Simulation summary

Te6O11Br2 (Cmcm) by HSE06 -> calculated band gap 3.68 eV
Ga₂ZnTeSe₃ (P1, No. 1) by HSE06 -> calculated band gap 2.19 eV
GaInSrF₆ (P312, No. 149) by r2SCAN -> calculated band gap 4.07 eV
Cu2InF6 (P-1) by r²SCAN+U -> calculated band gap 0.30 eV
MoY₂O₆ (I4₁/acd, No. 142) by HSE06 -> calculated band gap 3.68 eV
K3Y2PaTe6 (C2/m) by HSE06 -> calculated band gap 0.00 eV
Hg3Se2F2 (I213) by r2SCAN -> calculated band gap 2.09 eV
ScNa₂RbBr₆ (R3, No. 146) by r²SCAN+rVV10 -> calculated band gap 3.75 eV